[HSE] tantalum niobium vanadium carbide (TaNb₂VC₂) (#156), (112̄0) surface, film thickness 7.7 Å (remark: doubtful: it includes the strain energy of another functional's geometry): specific surface energy = 3.40 J m⁻²